compound	space group	system	theory	remark	average electron effective mass [m₀]
Mg3ZnS3Se	Pmm2	-3% biaxial strain in the (001) plane, other dimensions held	DFT (PBE)	-	0.24
ThO2	Fm-3m	-2% biaxial strain in the (001) plane	DFT-LDA	doubtful	1.42
WMoTe4	P-6m2	-1.5% biaxial strain in the (0001) plane	GLLB-SC	-	0.42
Y3SiN4Br	P-43m	+3% shear strain between [110] and [001]	DFT (PBE)	doubtful	1.19